Simulation summary

According to r²SCAN, the point defect V(C)^0 (site 1 of 4) in NbTi5C6 (P2/m, #10) (24-atom host supercell) has a mean outward shift of the defect site's first shell of neighbours of 0.083 Å and a largest shift of a host atom of 0.085 Å. According to r²SCAN, the point defect Se(Ca)^0 in CaLa3Se4 (Pm-3m, #221) (32-atom host supercell) has a mean outward shift of the defect site's first shell of neighbours of 0.249 Å and a largest shift of a host atom of 0.591 Å. At the PBEsol level, the point defect V(Sn)^0 in Cd2Sn2PSb3 (C2, #5) (32-atom host supercell) shows a mean outward shift of the defect site's first shell of neighbours of -0.689 Å and a largest shift of a host atom of 2.356 Å. At the r2SCAN+D3(BJ) level, a neutral Se-on-S antisite (next to 3 Sn) in TaSn2S2Se4 (P3m1) (36-atom cell) shows a mean outward shift of the defect site's first shell of neighbours of 0.023 Å and a largest shift of a host atom of 0.036 Å.